ordered CsCl$_{0.5}$Br$_{0.5}$ (P4mm) was studied in PBEsol (remark: doubtful), where its hole effective mass (harmonic mean over directions) equals 1.855 m_0.

ordered Sr$_{0.5}$Ca$_{0.5}$CO$_{3}$ (Pmc2$_{1}$) (+0.75% biaxial strain parallel to (001)) was studied in PBE (remark: doubtful), where its hole effective mass (harmonic mean over directions) equals 4.095 m_0.

K2TaNbO6 (R3m) was studied in PBE (remark: doubtful), where its hole effective mass (harmonic mean over directions) equals 1.457 m_0.

Within GLLB-SC, an isolated sheet of ZrSSe (both in-plane lattice constants changed by -0.8%) is found to have a hole effective mass (harmonic mean over directions) of 0.247 m_0.

Within MS2, MgSiO$_{3}$ (Imm2) (input structure: Imm2) (remark: doubtful) is found to have a hole effective mass (harmonic mean over directions) of 1.311 m_0.

Within PBEsol, Sr$_{2}$PbZrO$_{6}$ (Fm-3m) (P = 2.5 GPa) (remark: doubtful) is found to have a hole effective mass (harmonic mean over directions) of 1.228 m_0.

Sr$_{3}$In$_{3}$Si$_{2}$TaO$_{14}$ (P321) was studied in PBEsol (remark: doubtful), where its hole effective mass (harmonic mean over directions) equals 3.571 m_0.

Within PBE+D3(BJ), ordered In$_{0.5}$Ga$_{0.5}$N (Cm) is found to have a hole effective mass (harmonic mean over directions) of 0.162 m_0.

Ge5Si (Imm2) (+0.75% biaxial strain in the (001) plane) was studied in GFN1-xTB (tight binding) (remark: doubtful: the gap is so narrow that the bands may be inverted), where its hole effective mass (harmonic mean over directions) equals 0.052 m_0.

ZrSiC$_{2}$ (P6$_{3}$mc) was studied in r²SCAN, where its hole effective mass (harmonic mean over directions) equals 0.292 m_0.

Within GLLB-SC, ordered Hf$_{0.25}$Zr$_{0.75}$O$_{2}$ (I-42m) (remark: doubtful) is found to have a hole effective mass (harmonic mean over directions) of 1.449 m_0.

Within PBE, Al$_{3}$B$_{5}$N$_{8}$ (C2) (remark: doubtful) is found to have a hole effective mass (harmonic mean over directions) of 1.472 m_0.